Simulation summary

## gas-phase oxidative addition CoCp(CO) + NH3 → CoH(NH2)Cp(CO)
CCSD(T)//ωB97X-D3(BJ) results
remark: the same calculation in ωB97M-V missed its lab check on activation energies; its basis overbinds saddles with such heavy atoms, so the barrier is probably too low
enthalpy of activation at 298 K (singlet pathway, from separated reactants): 37.5 kJ/mol

## the gas-phase reaction HfCpCl3 + SiCl(OSiH3)3 → HfCl4 + Si(OSiH3)3(cyclo[CHCHCHCHCH]), second reactant: a molecular model of a chloride; surface modeled: silica
PW6B95-D3(BJ)//ωB97X-D3(BJ) results
remark: not checked against measurements
enthalpy of activation at 298 K (singlet pathway, from separated reactants): 172.8 kJ/mol